Calculated properties

Formula	Space group	Functional	Net magnetic moment [μB per atom]
Co2Al2Si	P-3m1	r2SCAN	0.00